Simulation summary

| Formula | Case | Theory | Remark | Result |
|---|---|---|---|---|
| hydroxylated α-cristobalite SiO₂(101) (single silanols, 4.9 OH/nm²) | surface O atom (bonded to Si, and to W of the adsorbate; 0.1 Å above the adsorbate-free surface's top heavy atom) beside the adsorbed product of the step O-H* + WF6 → O-WF5* + HF, 0.61 nm⁻² coverage | HSE06 ΔSCF on r²SCAN+rVV10 geometries | its lab check passed, but had no case like this; the product may have lower forms | O 1s core-electron binding energy (CEBE) from the adsorbate-free substrate's vacuum level on a scale anchored to one measured line 538.70 eV; O 1s CLS relative to the substrate component 0.74 eV |
| clean α-Al₂O₃(0001) | surface O atom (bonded to 3 Al, and to Ti of the adsorbate; 0.1 Å below the adsorbate-free surface's top heavy atom; one of 3 alike) beside intact adsorbed Ti(OiPr)4, 0.73 nm⁻² coverage | r²SCAN ΔSCF on r²SCAN+rVV10 geometries | its lab check passed, but had no case like this | O 1s core-electron binding energy (CEBE) from the adsorbate-free substrate's vacuum level on a scale anchored to one measured line 535.66 eV; O 1s CLS relative to the substrate component 0.32 eV; initial-state component of the O 1s binding energy shift with respect to the substrate line 0.42 eV; final-state (screening) contribution to the O 1s binding energy shift from the substrate line -0.10 eV |
| hydroxylated (-111) surface of monoclinic HfO₂ with 2.3 terminal and 2.3 bridging OH groups per nm² | surface O atom (bonded to 2 Hf, and to B of the adsorbate; 0.6 Å below the adsorbate-free surface's top heavy atom) beside intact adsorbed BCl3, 0.76 nm⁻² coverage | HSE06 ΔSCF on r²SCAN+rVV10 geometries | its lab check passed, but had no case like this; a bond of the surface opens | O 1s core-electron binding energy (CEBE) from the adsorbate-free substrate's vacuum level on a scale anchored to one measured line 536.20 eV; O 1s CLS relative to the substrate component 1.01 eV |